* monoclinic TaTiC2 in P2/m, -1.5% strain applied along the [001] axis: DFT-PBE density of states within about 0.4 eV of the Fermi energy 0.291 states/eV per atom
* hexagonal In9NiCoK in P-6m2, (10-10)-plane biaxial strain: -1.2%: PET-MAD-S 1.6 (machine-learned potential) energy difference ΔE with respect to the unstrained lattice 2.069 meV per atom, mean biaxial stress (tension positive) -1.194 GPa